Calculations on the gas-phase dissociative electron attachment e⁻ + TeO2F2 → TeOF2⁻ + O with B2GP-PLYP-D3(BJ)//ωB97X-D3(BJ) (remark: not checked against measurements) yield a thermochemical threshold energy at 0 K of -0.30 eV. With r2SCAN + transition-state theory with a kT/h prefactor, we obtain for a near-interface dangling-bond defect on a Si atom bonded to three O atoms, in SiO2 on (001) silicon (model 3) (3.6 Å into the amorphous SiO2 from interface 2, total charge 0, reaction: Si• + HF → Si-F + H) (remark: one path at one site in one model; the released atom ends up bonded, not free; not checked against measurements) a log10 of the zero-point-corrected forward rate per second (at 125 °C) of 2.4 and a log10 of the zero-point-corrected forward rate per second (at 400 °C) of 6.9. With harmonic transition-state theory on rev-vdW-DF2, we obtain for the reaction TiCl* → Ti* + Cl* on Si-terminated C54-TiSi2(111) (remark: this method missed its lab check on barriers) a log10 of the forward rate constant in s⁻¹ (200 °C) of -1.1, a log10 of the forward rate constant in s⁻¹ (300 °C) of 1.2, a log10 of the forward rate constant in s⁻¹ (400 °C) of 2.9 and a log10 of the backward rate constant in s⁻¹ (300 °C, per site at unit coverages) of 11.5. With LAK + Boltzmann transport with a constant mean free path, we obtain for SrPtGe (space group P213) (r2SCAN structure) (remark: the same calculation in r2SCAN missed its lab check) an ordinary weak-field Hall coefficient at 295 K (negative if electron-like) of 11.6 ×10⁻¹⁰ m³/C. Calculations on polar orthorhombic (Pca21) ZrO2 with Sr on 3.12% of the cation sites and compensating vacancies on 1.56% of the O sites ((001) film at +2% biaxial strain, one quasi-random Zr31SrO63 cell, uniform polarization reversal with oxygen crossing the cation planes, through Pbcm) with r2SCAN+rVV10 (remark: not checked against measurements) yield a switching barrier of 135.4 meV per formula unit, an energy of the reversed state relative to the start, with the dopants left in place of 0.0 meV per formula unit and a spontaneous polarization (half the charge switched along c) of 68.0 μC/cm². Calculations on the second transition state in the aqueous cleavage of the Si-O bond of SiF3-OSO2OH (a cluster model of SiO2 in sulfuric acid) by HF2⁻ (3 further explicit waters, etchant at 1 mol/L, associative path; at this point: Si-O forms) with B3LYP-D4/C-PCM yield a Si-O distance (bond to the leaving group) of 1.724 Å, a magnitude of the imaginary frequency of 54 cm-1, a Si-O distance (forming bond) of 2.791 Å and an angle between the forming bond and the bond to the leaving group of 74 degrees. Calculations on the model's 47 Si atoms bonded to four N in the amorphous Si3N4 in a stack of Si3N4 on polar-face Al0.25Ga0.75N with PBEsol on HSE06 geometries (remark: atoms' shifts narrowly missed their lab check; one small model of the interface; the frozen core made Si's shifts 12% too large in test molecules) yield a mean initial-state Si 2p binding-energy shift (relative to the mean line inside the amorphous Si3N4) of -0.02 eV, a lowest initial-state Si 2p binding-energy shift (relative to the mean line inside the amorphous Si3N4) of -0.94 eV and a highest initial-state Si 2p binding-energy shift (relative to the mean line inside the amorphous Si3N4) of 1.06 eV. Calculations on the surface step BH2OC(CH3)(CHC(CH3)(O))* → BHOC(CH3)(CHC(CH3)(O))* + H* on the Ir(111) surface with harmonic transition-state theory on rev-vdW-DF2 (remark: this method missed its lab check on barriers; the barrier may be far too high, as the path may not begin at the reactant's lowest pose; an earlier saddle may be higher) yield a log10 of the forward rate constant in s⁻¹ (200 °C) of 9.6, a log10 of the forward rate constant in s⁻¹ (300 °C) of 10.2, a log10 of the forward rate constant in s⁻¹ (400 °C) of 10.6, a log10 of the backward rate constant in s⁻¹ (300 °C, per site at unit coverages) of 9.5 and a log10 of the reaction probability per collision from the gas (300 °C) of 0.0. Calculations on the aqueous equilibrium [Pt(H2O)4]²⁺ + C3H3N2⁻ ⇌ [Pt(C3H4N2)(OH)(H2O)2]⁺ + H2O (ligand, in any protonation state: imidazole) with DLPNO-CCSD(T)/CBS//B3LYP-D4 plus ωB97M-V/SMD solvation with no outer waters (remark: the same calculation in ωB97M-V/SMD missed its lab check; the method's mean absolute error on like measurements is 9.5 log units) yield a log10 of the binding constant at 25 °C of 35.9. With ωB97X-D3(BJ), we obtain for gaseous TeCl (name: tellurium monochloride) a Te-Cl distance of 2.303 Å. Calculations on GeI4 on the bare copper (111) surface (coverage 1.14 per nm², reacted: split into GeI (on Cu) and 3 × I (on Cu), 3 Ge-I bonds opened) with vdW-DF2 yield a shortest bond from adsorbate Ge to surface Cu of 2.49 Å. Calculations on the gas-phase dissociation InMe(AsH3) → In(AsH3) + CH3 with PBE0-D3(BJ)//ωB97X-D3(BJ) (remark: not checked against measurements) yield a bond dissociation energy at 0 K of 2.18 eV. Calculations on carbon at the zirconium position in rhombohedral Pb2ZrTiO6 (space group #160) with HSE (remark: this charge state isn't settled) yield a distance from the C atom to its nearest neighbour, O (charge +2) of 1.27 Å, a displacement of the C atom from the lattice site (charge +2) of 1.02 Å, a distance from the C atom to its nearest neighbour, O (charge 0) of 1.28 Å, a displacement of the C atom from the lattice site (charge 0) of 0.94 Å, a distance from the C atom to its nearest neighbour, O (charge -2) of 1.27 Å and a displacement of the C atom from the lattice site (charge -2) of 0.53 Å. With ωB97M-V/SMD//B3LYP-D4, we obtain for the acid-hydrolytic rupture of the Si–N linkage of Si(OH)3-NH2 (a molecular model of silicon nitride) by H3O⁺ in aqueous media (2 further explicit waters, etchant at 1 mol/L, associative path) (remark: this method missed its lab check; the change with temperature is unreliable; ωB97M-V's Si-N barriers are far below those from measured etch rates) a Gibbs energy barrier at 80 °C (largest rise from the reactants or any minimum reached first) of 32.0 kJ/mol, a log10 of the Eyring rate per bond in s⁻¹ (80 °C, 1 mol/L of etchant) of 8.1, a Gibbs energy barrier at 160 °C (largest rise from the reactants or any minimum reached first) of 31.8 kJ/mol and a log10 of the Eyring rate per bond in s⁻¹ (160 °C, 1 mol/L of etchant) of 9.1. With PBEsol + harmonic transition-state theory on rescaled r2SCAN geometries and vibrations, we obtain for hydrogen hopping between interstitial positions in orthorhombic TiSi (space group #62) (no tunneling, in the fastest direction, along [010], under 1 bar of H2, as if the solution stayed dilute and no compound formed) (remark: not checked against measurements) a log10 of the permeability in atoms/(m s) (100 °C) of 9.5, a log10 of the permeability in atoms/(m s) (400 °C) of 13.8 and a log10 of the permeability in atoms/(m s) (800 °C) of 15.8. With harmonic transition-state theory on optB88-vdW//rev-vdW-DF2, we obtain for C2H2(a) → 2 CH(a) over the Al/Co-terminated CoAl(110) facet (remark: the same calculation in rev-vdW-DF2 missed its lab check on barriers) a log10 of the forward rate constant in s⁻¹ (200 °C) of -3.2, a log10 of the forward rate constant in s⁻¹ (300 °C) of -0.4, a log10 of the forward rate constant in s⁻¹ (400 °C) of 1.7, a log10 of the backward rate constant in s⁻¹ (300 °C, per site at unit coverages) of 1.6 and a log10 of the reaction probability per collision from the gas (300 °C) of 0.0. Calculations on gaseous SiH3(StBu)⁻ (doublet, anion of: (tert-butanethiolato)silane) with ωB97X-D3(BJ) (remark: the ion is at best metastable) yield a shortest Si-H distance (center to ligand) of 1.508 Å, a longest Si-H distance (center to ligand) of 1.574 Å, a Si-S distance of 2.453 Å, a smallest H-Si-H angle of 98 degrees, a largest H-Si-H angle of 105 degrees and a smallest H-Si-S angle of 88 degrees. With rev-vdW-DF2, we obtain for the surface reaction SiCl2N(C(CH3)(NCH3))(CH3)(ads) → SiClN(C(CH3)(NCH3))(CH3)(ads) + Cl(ads) on NiSi2(111) with Si termination a Si-Cl distance in the transition state (breaking bond) of 2.50 Å, a magnitude of the transition state's imaginary frequency (rigid slab) of 90 cm-1, a net Bader charge on the adsorbate in the transition state of -0.51 e and a zero-point correction to the forward barrier of -0.01 eV. With r²SCAN, we obtain for the 13 non-hydroxyl O atoms (those within 4 Å of the defect) at interstitial H (charge -1; as a hydroxyl; nearest metals Zn at 2.3 Å, Zn at 2.4 Å, Ga at 2.6 Å, Ga at 2.6 Å and Ga at 2.9 Å) in amorphous gallium zinc oxide with an atomic Ga:Zn ratio of 1:2 (remark: not checked against measurements; a learned potential made the glass; metals trap two of the electrons, and in HSE06 such forms are almost never as stable as charge +1; without the cell's charged background, about 0.2 eV higher per unit of positive charge) a mean initial-state O 1s binding-energy shift (relative to the same atoms without the defect) of -0.15 eV. Calculations on the pre-reaction complex of the gas-phase ligand exchange InCl3 + AlH(CH3)2 → InHCl2 + Al(CH3)2Cl (singlet) with ωB97M-V//ωB97X-D3(BJ) (remark: not checked against measurements) yield an enthalpy at 298 K relative to the separated reactants of -104.0 kJ/mol. Calculations on CH3NH adsorbed on Co(0001) with rev-vdW-DF2 yield a shortest bond from adsorbate N to surface Co of 1.97 Å, a longest C-H bond length within the adsorbate of 1.11 Å, a C-N bond length within the adsorbate of 1.48 Å and a N-H bond length within the adsorbate of 1.03 Å. Calculations on the reaction CH3NCCH2* → CH3N* + CH2C* on Al/Sc-terminated Al3Sc(111) with rev-vdW-DF2 (remark: this method missed its lab check) yield an activation barrier from the adsorbed reactant of 1.01 eV and an energy of the transition state relative to the gas-phase reactant of -1.55 eV. With r2SCAN+rVV10, we obtain for rhenium at the germanium position in alpha-GeTe (space group #160) a Bader charge of the Re atom (defect charge +2) of 0.53 e, a Bader charge of the Re atom (defect charge +1) of 0.43 e, a Bader charge of the Re atom (defect charge 0) of 0.30 e and a Bader charge of the Re atom (defect charge -1) of 0.17 e. With RPBE ΔSCF on r2SCAN+rVV10 geometries, we obtain for a C atom (bonded to H and 2 C; one of 3 alike) of intact adsorbed benzene on adsorbate-free Ru(0001) (coverage 0.99 per nm²) (remark: not checked against measurements) a core-level C 1s binding-energy shift (relative to C bonded to H and 2 C in gaseous C6H6, after adding the adsorbate-free surface's work function) of -0.86 eV.